With LAK on r²SCAN geometries, we obtain for an In atom (bonded to 5 O; 3.97 Å from the defect) at an O vacancy (charge 0; the missing O was bonded to 1 In and 2 Ga; nearest metals Ga at 1.5 Å, In at 1.5 Å, Ga at 2.5 Å, Ga at 3.3 Å and In at 3.4 Å) in amorphous In-Ga oxide (In:Ga = 1:2) (remark: such values missed their lab check, which had only other elements; a learned potential made the glass) a ¹¹⁵In nuclear quadrupole coupling constant (C_Q) of -89 MHz. Calculations on an In atom (bonded to 5 O at 2.08 to 2.16 Å) in amorphous indium gallium zinc oxide with an atomic ratio of In:Ga:Zn = 3:2:1 (defect-free, quenched sample 6) with LAK on r²SCAN geometries (remark: such values missed their lab check, which had only other elements; a learned potential made the glass) yield a ¹¹⁵In nuclear quadrupole coupling constant (C_Q) of -124 MHz. Calculations on a Pt interstitial defect (Pt_i) in zinc blende gallium(III) arsenide (charge +1, spin 1/2, about C1 symmetry) with DD-PBE0 on HSE06 geometries yield a total arsenic spin population of 0.71 electrons, a total gallium spin population of 0.14 electrons and a total platinum spin population of 0.14 electrons. Calculations on interstitial Na at the C core of the basal 90° Shockley partial in SiC (P63mc) (4H polytype, Burgers vector 1/3⟨1-100⟩, line along ⟨11-20⟩, glide plane (0001), core structure: glide set, with the single-period reconstruction, one defect per 12.3 Å of line) with dielectric-dependent r²SCAN hybrid on r²SCAN geometries (remark: the same calculation in r2SCAN missed its lab check in Si; the clean core has a lower form, which was corrected for) yield a binding energy to the dislocation in charge state +1 (positive = attractive) of 2.13 eV. With HSE06 on r²SCAN geometries, we obtain for a Zn atom (bonded to 4 O; 3.72 Å from the defect) at an O vacancy (charge 0; the missing O was bonded to 1 Ga and 2 Zn; nearest metals Zn at 1.3 Å, Ga at 1.6 Å, Zn at 2.2 Å, Zn at 3.4 Å and Ga at 3.4 Å) in a-GaZnO (Ga:Zn = 1:2) (remark: such values missed their lab check; a learned potential made the glass) a QCC C_Q for Zn-67 of 32.9 MHz. With r²SCAN on an unrelaxed geometry taken from a crystal, we obtain for gaseous Cr(tBu-amd)2(C5H7N2) (C5H7N2 has SMILES Cc1cc(C)[n-]n1) (from the crystal with space group P21/c, 4 formula units per primitive cell) an E(S = 1/2) − E(S = 3/2) of 103 kJ/mol and an E(S = 5/2) − E(S = 3/2) of 340 kJ/mol. With PBEsol ΔSCF on r²SCAN+rVV10 geometries, we obtain for a Zr atom (bonded to 3 N and 5 C, and to 2 O of the surface) of intact adsorbed ZrCp(NMe2)3 on clean m-HfO2(-111) (coverage 0.76 per nm²) (remark: not checked against measurements; less sure for a transition metal in a compound) a ΔEB(Zr 3d5/2) referenced to Zr bonded to 3 N and 5 C in gas-phase CpZr(NMe2)3 of 0.73 eV. Calculations on interstitial H in amorphous In-Sn-O with an In/Sn atomic ratio of 9/1 (153-atom sample no. 4) with r²SCAN + transition-state theory (remark: a learned potential made the glass; not checked against measurements) yield a D(H⁺)/D(D⁺) at 100 °C of 2.6, a D(H⁺)/D(D⁺) at 200 °C of 2.1, a D(H⁺)/D(D⁺) at 300 °C of 1.8 and a D(H⁺)/D(D⁺) at 400 °C of 1.7.